{"formula": "reaction NiCp(NO)* → Ni(cyclo[CCHCHCHCH])(NO)* + H* on Ni-terminated δ-Ni2Si(100) (axes b < a < c) precovered with 13.4 Si per nm²", "case": "lateral cell area: 1.05 nm²", "xc": "r²SCAN+rVV10//rev-vdW-DF2", "remark": "the same calculation in rev-vdW-DF2 missed its lab check on clean surfaces' barriers; an adsorbed state may be short-lived; the surface itself rearranges", "energy barrier for the surface reaction from the adsorbed initial state [eV]": 1.89}